Calculated properties

rhombohedral lanthanum aluminium oxide (No. 167), oxygen divacancy (VO–VO), charge state 0; DFT-r2SCAN (remark: such values missed their lab check, which had only other elements); La 3d binding-energy shift from the defect-free crystal in the initial-state approximation (average of 2 atoms 3.6 Å from the defect center): -0.22 eV
hexagonal La2O3 (P-3m1), Si on La's site next to a vacancy of O, charge +3, on the O site with 6 La at 2.73 Å and the O site with 4 La at 2.37 to 2.45 Å; DFT-r2SCAN (remark: such values missed their lab check, which had only other elements); initial-state La 3d core-level binding energy shift relative to the pristine crystal for an atom 4.8 Å from the defect center: 0.32 eV; initial-state La 3d core-level binding energy shift relative to the pristine crystal for an atom 5.4 Å from the defect center: 0.53 eV